Calculated properties

At the BLYP level, RhSn2 (#140) (+2% (110) biaxial strain) shows a calculated band gap of 0.00 eV. In the lab, unstrained RhSn2 (C16, I4/mcm) shows a band gap of 0 eV (a metal, no gap).
At the DFT (r2SCAN) level, HfRu2Cu (P4/mmm) (at 12 GPa) shows a relative volume change of -4.773 %.
At the DFT (r2SCAN) level, Mg2SiGeO6 (P1) (+1.5% uniaxial strain along [001]) shows a d_max from Mg to its first coordination shell of 2.330 Å and a mean strain normal to the load axis of -0.950 %.
According to HSEsol, As2GaIn3N2 (#25) has a calculated band gap of 0.00 eV.
According to hybrid DFT (HSE06), Mg2O4Ti (#74) (-1.6% (010) biaxial strain) has a calculated band gap of 5.13 eV.
At the DFT (LDA) level, AgCu2Rh (#25) shows a D(E) averaged from about 0.2 eV below to about 0.2 eV above E_F of 0.721 states/eV per atom.
According to PET-MAD-S 1.6+D3(BJ) (machine-learned potential), Se2Sr2Te (#139) (at 3 GPa) has an atomic volume of 28.0 Å³ per atom.
At the HSE12 level, rock-salt TaC (Fm-3m) (-2.4% biaxial strain in the (111) plane) shows a calculated band gap of 0.00 eV.
According to rVV10, BrCoO (#59) has a D(E) averaged from about 0.2 eV below to about 0.2 eV above E_F of 0.244 states/eV per atom, a G_Hill of 32.22 GPa, an E_VRH of 81.27 GPa and a Hill-averaged Poisson ratio of 0.261.
At the SevenNet-0 (machine-learned potential) level, VW4Ge3 (I4/mcm) (+1.5% biaxial strain in the (001) plane) shows an atomic volume of 15.3 Å³ per atom.
At the HSE06+D3 level, H4Si (#217) (-0.8% (111) biaxial strain) shows a calculated band gap of 8.22 eV.
At the PET-MAD-S 1.6 (machine-learned potential) level, BaBiCaF (#129) shows an E_form of -2.26 eV/atom.